DFT results

Ba vacancy in Ba2ZrTiO6 (space group Fm-3m) was studied in DD-RSH-CAM, where its (+1/+2) CTL above the VBM equals 1.01 eV and its (+1/+2) CTL below the CBM equals 3.87 eV. Al vacancy in Al4(P2S6)3 (space group C2) (site 2a at 0 0.35 0) was studied in r2SCAN+rVV10 with HSE06 band edges, where its (−3/−2) CTL above the VBM equals 1.48 eV and its (−3/−2) CTL below the CBM equals 1.72 eV. Within HSE06, a vacancy of O next to a vacancy of O in HfO2 (space group Pca21) is found to have a (+2/+4) CTL above the VBM of 3.67 eV, a (+2/+4) CTL below the CBM of 2.41 eV, a (+1/+2) CTL above the VBM of 3.73 eV, a (+1/+2) CTL below the CBM of 2.35 eV, a (0/+1) CTL above the VBM of 3.93 eV and a (0/+1) CTL below the CBM of 2.16 eV. Within r2SCAN, a defect pair of an Y-on-La substitution and a N-on-O substitution (YLa–NO) in hexagonal La2O3 (space group P-3m1) (remark: the host may rearrange around N_O–Y_La(+3); the host may rearrange around N_O–Y_La(+2)) is found to have a (+2/+3) CTL above the VBM of 0.99 eV. A Sn vacancy defect (VSn) in MgSn2O3 (space group Pnma) (site 4c at 0.36 0.25 0.83) was studied in HSE06, where its (−1/0) CTL above the VBM equals 0.04 eV, its (−1/0) CTL below the CBM equals 1.59 eV, its (−2/−1) CTL above the VBM equals 0.15 eV and its (−2/−1) CTL below the CBM equals 1.47 eV. Within HSE06, N on Se's site in Ag2SnSe3 (space group Imm2) (site 2b at 0 0.5 0.27) is found to have a (−1/0) CTL above the VBM of 0.08 eV and a (−1/0) CTL below the CBM of 0.03 eV. Within DD-RSH-CAM, C on P's site in MgCdSi2P4 (space group I-4) (remark: further charges may be stable) is found to have a (−1/0) CTL above the VBM of 0.40 eV and a (−1/0) CTL below the CBM of 1.81 eV. A Na vacancy defect (VNa) in NaCaSiO3(OH) (space group P2_1) was studied in HSE06 (remark: further charges may be stable), where its (−1/0) CTL above the VBM equals 0.94 eV and its (−1/0) CTL below the CBM equals 5.36 eV. A defect pair of a H interstitial and a Ga-on-Hf substitution (H_i–Ga_Hf) in ordered Hf0.5Zr0.5O2 (space group Pc) (an ordered alloy) was studied in PBE0, where its (0/+1) CTL above the VBM equals 0.93 eV and its (−2/0) CTL above the VBM equals 4.69 eV. Within r2SCAN+rVV10 with HSE06 band edges, a Te-on-Sb antisite defect (TeSb) in AgIn2SbTe2 (space group Cmc2_1) (remark: further charges may be stable) is found to have a (−1/+1) CTL above the VBM of 0.42 eV and a (−1/+1) CTL below the CBM of 0.05 eV. A Zn vacancy defect (VZn) in Zn2OS (space group I-42d) was studied in r2SCAN with HSE06 band edges (remark: further charges may be stable), where its (+2/+4) CTL above the VBM equals 0.42 eV, its (+2/+4) CTL below the CBM equals 2.14 eV, its (0/+2) CTL above the VBM equals 0.72 eV, its (0/+2) CTL below the CBM equals 1.83 eV, its (−2/0) CTL above the VBM equals 1.44 eV and its (−2/0) CTL below the CBM equals 1.11 eV. Within r2SCAN with HSE06 band edges, Ba vacancy in Ba3Sn2 (space group P43212) (site 4a at 0.18 0.18 0) is found to have a (−1/0) CTL above the VBM of 0.05 eV, a (−1/0) CTL below the CBM of 0.70 eV, a (−2/−1) CTL above the VBM of 0.16 eV and a (−2/−1) CTL below the CBM of 0.59 eV. An Al-on-As substitution (AlAs) in As2SO6 (space group P2_12_12) was studied in r2SCAN+rVV10 with HSE06 band edges (remark: further charges may be stable), where its (−1/0) CTL above the VBM equals 3.72 eV, its (−1/0) CTL below the CBM equals 2.08 eV, its (−2/−1) CTL above the VBM equals 4.44 eV and its (−2/−1) CTL below the CBM equals 1.36 eV. Within DD-RSH-CAM, a Sb-on-Te substitution (SbTe) in InTe (space group R3m) (site 3a at 0 0 0.49) is found to have a (−1/0) CTL above the VBM of 0.03 eV and a (−1/0) CTL below the CBM of 1.22 eV. Within HSE06, a Si-on-Ga substitution (SiGa) in ordered In1.5Ga0.5O3 (space group R-3) (site 3a at 0 0 0) is found to have a (0/+1) CTL above the VBM of 2.97 eV and a (0/+1) CTL below the CBM of 0.02 eV. Ho on Cu's site in CuBS2 (space group I-42d) was studied in r2SCAN with HSE06 band edges (remark: further charges may be stable; 4f levels left out), where its (0/+2) CTL above the VBM equals 1.82 eV and its (0/+2) CTL below the CBM equals 0.94 eV.